With r2SCAN meta-GGA, we obtain for an O atom (bonded to 1 In and 2 Ga at 1.84 to 2.28 Å) in amorphous InGaZnO₄ cooled from the melt at 3 K/ps (melt-quench model no. 5, without defects) (remark: such values missed their lab check; a learned potential made the glass) a quadrupole coupling C_Q of ¹⁷O of 4.50 MHz and a field-gradient asymmetry η of 0.40.